Calculated properties

* a-SiOCN containing 11 at.% H (Si₄₀O₄₀N₁₈C₁₀H₁₄ cell), one CO2 molecule, at one cell's bottleneck, in a ring of 10 Si, 3 C and 7 O atoms, centred 1.48 Å from the nearest atom of the undisturbed glass, closest contact O to H 2.06 Å, at the transition state: r²SCAN+rVV10 (remark: the glass is a bond-switching model; for the intact gas, which may also react with the glass) 7th highest guest harmonic frequency in the frozen-host approximation 160 cm^-1, 8th highest guest harmonic frequency in the frozen-host approximation 80 cm^-1
* post-abstraction complex for WBr₅ + CH₃ → WBr₄ + CH₃Br (gas phase), triplet state: ωB97M-V//ωB97X-D3(BJ) (remark: not checked against measurements; strong spin-orbit coupling is left out) H_rel (298 K, separated reactants as zero) -169.7 kJ/mol
* 4H-carborundum, point defect Au_C, 4H polytype, C(h) site, q = +3, no phonon-carrier scattering, defect concentration 1×10²⁰ cm⁻³: PBEsol (partly with r²SCAN force constants) + T-matrix and Boltzmann transport (remark: the same calculation in r2SCAN missed its lab check on dopants that give free carriers; the defect's scattering is probably a little low; from a small supercell, whose images affect the defect strongly) avg. phonon-defect scattering rate (ΔIFC only, f = 2 THz) 0.47 ns⁻¹, avg. phonon-defect scattering rate (ΔIFC only, f = 3 THz) 3.2 ns⁻¹, avg. phonon-defect scattering rate (ΔIFC only, f = 4 THz) 31 ns⁻¹, avg. phonon-defect scattering rate (ΔIFC only, f = 6 THz) 72 ns⁻¹, avg. phonon-defect scattering rate (ΔIFC only, f = 8 THz) 110 ns⁻¹, avg. phonon-defect scattering rate (ΔIFC only, f = 12 THz) 99 ns⁻¹
* α-quartz SiO₂(0001) with 9.7 geminal OH groups per nm², etch step (*O)2Si(OH)2 + HBr(g) → (*O)2SiBr(OH) + H2O(g) (HBr replacing OH), cell area 1.44 nm²: ωB97M-V//r²SCAN+rVV10 with a CCSD(T) cluster correction (remark: r2SCAN+rVV10 missed its lab check on barriers) activation energy from the adsorbed state 1.12 eV, transition-state energy relative to the separated reactants 0.87 eV, backward barrier from the adsorbed product state 0.51 eV, overall barrier including desorption (largest rise from any state to a later one) 1.12 eV
* amorphous In-Ga-O with In:Ga = 1:2, O atom (bonded to 2 In and 2 Ga; 3.91 Å from the defect) at an O vacancy holding one H (charge +1; as H on metal; the missing O was bonded to 1 In and 2 Ga; nearest metals Ga at 1.9 Å, Ga at 2.0 Å, In at 2.3 Å, In at 3.3 Å and Ga at 3.5 Å): r2SCAN (remark: not checked against measurements; a learned potential made the glass; without the cell's charged background, about 0.2 eV higher per unit of positive charge; with the core hole its sign may differ) initial-state contribution to the O 1s binding energy shift from the average over O atoms in the defect-free film -0.25 eV, initial-state ΔBE(O 1s) vs. the same atom without the defect 0.15 eV
* a-InGaZnO₄ (cooling rate 3 K/ps), Zn atom (bonded to 4 O; 3.22 Å from the defect) at an O vacancy holding one H (charge -1; as H on metal; the missing O was bonded to 2 In and 1 Ga; nearest metals Ga at 1.5 Å, In at 1.8 Å, In at 2.3 Å, Zn at 3.1 Å and Zn at 3.2 Å): HSE06 on r²SCAN geometries (remark: such values missed their lab check; a learned potential made the glass; it may ionize in a larger cell; metals trap two of the electrons, and in HSE06 such forms are almost never as stable as charge +1) zinc-67 quadrupolar coupling C_Q 43.4 MHz
* gas-phase dissociation PMe2Ph⁺ → PMePh + CH3⁺: ωB97M-V//ωB97X-D3(BJ) (remark: not checked against measurements) ΔE_diss(0 K) 5.26 eV
* amorphous In-Zn-O with In:Zn = 5:1, Zn atom (bonded to 4 O at 1.93 to 2.10 Å), defect-free, melt-quenched sample 2: r²SCAN with semicore states (remark: such values missed their lab check; a learned potential made the glass; the sign means little, as η is near 1) zinc-67 quadrupolar coupling C_Q 10.6 MHz
* amorphous multicomponent oxide with In, Ga and Zn cations in a mole ratio of 3:1:1, Zn atom (bonded to 4 O at 1.90 to 2.14 Å), defect-free, melt-quenched sample 4: HSE06 on r²SCAN geometries (remark: such values missed their lab check; a learned potential made the glass) zinc-67 quadrupolar coupling C_Q 26.6 MHz
* the reaction chain-C6* → CCCCC* + C* on Ir(211), chain-C6: a chain of bare carbon atoms: optB88-vdW//rev-vdW-DF2 (remark: the same calculation in rev-vdW-DF2 missed its lab check; a much lower path may exist) reaction barrier measured from the adsorbed reactant 0.98 eV
* elemental ruthenium (No. 194), slip by 1/3[1̄21̄0] on the (101̄0) plane, 2% biaxial compressive strain in the plane: PBEsol on r²SCAN geometries (remark: not checked against measurements) unstable stacking-fault energy, also relaxed sideways 1094 mJ/m²
* Cl-passivated Si(001)-(2×1), reaction GeH4(g) + Cl* → GeH3* + HCl(g) (exchange with a surface group; the two bonds swap partners) at a surface Ge atom next to Si, surface supercell of 2.36 nm²: RPBE//r²SCAN+rVV10 (remark: not checked against measurements) pre-reaction adsorption energy, negative when bound 0.09 eV, reaction energy ΔE, separated reactants → separated products 0.22 eV, energy of the adsorbed products relative to the separated reactants, before desorption 1.14 eV
* MoH2(cyclo[CCHCHCHCH])Cp adsorbed on Mo/N-terminated β-Mo2N(001): r²SCAN+rVV10//rev-vdW-DF2 (remark: the same calculation in rev-vdW-DF2 missed its lab check) formation energy with Mo(s), CH₄(g) and H₂(g) as reference states 9.18 eV
* amorphous multicomponent oxide with In, Ga and Zn cations in a mole ratio of 5:1:6, Ga atom (with a share of the trapped electrons; neighbours O at 1.85, 1.87 and 1.93 Å; nearest metal In at 2.70 Å; 1.64 Å from the defect) at an O vacancy (charge 0; the missing O was bonded to 2 In, 1 Ga and 1 Zn; nearest metals Ga at 1.6 Å, In at 1.8 Å, Zn at 2.3 Å, In at 2.7 Å and In at 3.5 Å): r2SCAN (remark: a learned potential made the glass) n_s(defect) − n_s(no defect) within the same atom's sphere 0.09
* [Mn(C₃H₄N₂)(H₂O)₅]²⁺ dissolved in water, octahedral, sextet, ligand bound by 1 ring N, protonated at ring N; ligand, in any protonation state: pyrazole: B3LYP-D4/C-PCM with no outer waters length of the bond between Mn and the ring N of the ligand 2.186 Å, minimum Mn–O(H2O) bond distance 2.218 Å, greatest manganese–oxygen bond length to an aqua ligand 2.248 Å
* gaseous TaF5(NHMe2), name: (dimethylamine)pentafluorotantalum: r²SCAN-D4//ωB97X-D3(BJ) (remark: not checked against measurements) vertical ionisation energy (VIE) 11.27 eV, adiabatic ionization potential (cation consists of loosely bound fragments) 8.95 eV, electron affinity E(optimized neutral) − E(optimized anion) 0.19 eV, E(neutral) − E(anion) at the anion's equilibrium geometry 0.92 eV
* β-Si3N4 (P63/m), Pt on Si's site, charge 0, atom: N with 2 Si at 1.70 to 1.71 Å and 1 Pt at 1.88 Å, 1.9 Å from the defect: PBEsol ΔSCF on r²SCAN geometries (remark: such values missed their lab check) nitrogen 1s core-electron binding energy minus its value at the same site in the defect-free lattice -0.11 eV, N 1s XPS chemical shift vs. the mean of all nitrogen sites in the defect-free crystal -0.39 eV
* P42/nmc-phase Hf₀.₅Zr₀.₅O₂ whose cation sites are 6.25% Yb and whose O sites are 1.56% vacant, the vacancies compensating the dopant, zero stress, one Hf₁₅Zr₁₅Yb₂O₆₃ special quasirandom structure (SQS): r²SCAN+rVV10 (remark: this method missed its lab check) mean static dielectric constant at fixed strain 46.4, lowest principal static dielectric constant at constant strain 20.2, intermediate principal component of the static permittivity tensor (clamped) 54.1, greatest principal value of the static relative permittivity tensor at zero strain change 64.8
* P42/nmc-phase Hf₀.₅Zr₀.₅O₂ whose cation sites are 6.25% Ca and whose O sites are 3.12% vacant, the vacancies compensating the dopant, Hf₁₅Zr₁₅Ca₂O₆₂ SQS supercell, one configuration, matched to the polar phase's (111) plane at +2% biaxial strain, own lowest-energy orientation: r²SCAN+rVV10 (remark: not checked against measurements; the tetragonal cell is distorted, and is tetragonal only on average) ε_∞ (mean) 4.76
* gas-phase reaction Ru(allyl)2(CO)2 + NH3 → Ru(allyl)(NH2)(CO)2 + propene: CCSD(T)//PBE0-D3(BJ) (remark: not checked against measurements) reaction enthalpy at 298 K 89.2 kJ/mol
* the gas-phase dissociation Ga(MeCp)Me → Ga(MeCp) + CH3: B2GP-PLYP-D3(BJ)//ωB97X-D3(BJ) (remark: not checked against measurements) bond dissociation energy D_0 0.27 eV
* bilayer of α-In2Se3-type Ga2Se3 (fourfold side down) midway between AbBcA BaAcB and AbBcA CbBaC stacking, sites labeled bottom to top, uppercase for anions and lowercase for cations: optB86b-vdW (remark: not checked against measurements; rough, as the gap is nearly or fully closed) electrostatic potential difference (vacuum above minus vacuum below) -2014.1 mV
* thermal ALD of MoSi2 on Si-terminated tetragonal MoSi2(112) from Mo(N(CH3)2)4, then SiHCl3, then H2, doses: 10 Pa for 2 s then 100 Pa for 10 s then 100 Pa for 10 s, with 5 s purges: a mean-field microkinetic model on rev-vdW-DF2 (worse than guessing on published processes) (remark: this model missed its lab check; growth from the precursor alone may be false; the model has no sink for the precursor's carbon, so any that stays limits growth; unlimited, CVD-like growth from an endless supply of gas, off the film's composition, with solid Mo2C favoured) net Mo growth per cycle at 200 °C 2.2 atoms/nm², net Si growth per cycle at 200 °C 0.00 atoms/nm², net Mo growth per cycle at 300 °C 150 atoms/nm², net Si growth per cycle at 300 °C 0.018 atoms/nm², net Mo growth per cycle at 400 °C 2900 atoms/nm², net Si growth per cycle at 400 °C 0.82 atoms/nm²
* molybdenum mononitride (No. 62), point defect Hᵢ, at 1 bar H₂, assuming no compound formation: r2SCAN (remark: not checked against measurements; the defect's cell may have distorted, which slightly raises its energy) log10 of the hydrogen solubility (atoms per host atom) at 100 °C -30.7, log10 of the hydrogen solubility (atoms per host atom) at 400 °C -18.6, log10 of the hydrogen solubility (atoms per host atom) at 800 °C -13.0